When Ag11CuSn4 in Amm2 is calculated with PBE, the longest distance from Sn to its first shell of neighbours is 3.130 Å.
When Sn₄S₅Se₃ in Cm (-0.8% axial strain in the [100] direction) is calculated with PBEsol, the longest distance from Sn to its first shell of neighbours is 2.709 Å and the mean transverse strain is 0.195 %.
We ran PBEsol on SnSi₂Ge₃ in Imm2 (biaxial ε_∥ = +2.4%, (001) plane) and found that its longest distance from Sn to its first shell of neighbours is 2.665 Å and its strain normal to the (001) plane is -1.965 %.
We ran PBE on SnSi₇C₈ in Pm (biaxial ε_∥ = -1.5%, (001) plane) and found that its longest distance from Sn to its first shell of neighbours is 2.127 Å and its strain normal to the (001) plane is 0.356 %.